Simulation summary

Pb2Zn3STe4 (R3m) was studied in optPBE-vdW, where its calculated lowest direct band-gap energy E_dir equals 0.177 eV.
Within r²SCAN+D4, ordered GaTe0.25Se0.75 (P6_3mc) (+0.5% uniaxial strain along [1-100]) is found to have an effective mass of electrons of 0.12 mₑ.